Calculated properties

r2SCAN run on Zr2N2Te (space group P63/mmc) finished: V/N = 16.7 Å³/atom
HSE06 run on intermetallic HfV₈Mo₃ (space group P3m1), neutral vanadium vacancy (Vac_V) (site 1 of 4), 36-atom supercell, elemental reference states (remark: doubtful: it includes the strain energy of another functional's geometry) finished: ΔE_f = 3.10 eV